Cu2ZnSiSe2S2 [Pc, #7] by HSE06 -> calculated least direct gap 2.59 eV
Cd2GeI6 [R-3m, #166] by r2SCAN+rVV10 -> calculated least direct gap 2.57 eV
Mg5VN5 [Pbcm, #57] by HSE06 -> calculated least direct gap 3.03 eV
B1 LiBr by r2SCAN+rVV10 -> calculated least direct gap 5.92 eV; vs experiment: band gap 7.6 eV (rock salt, mostly low-temperature values)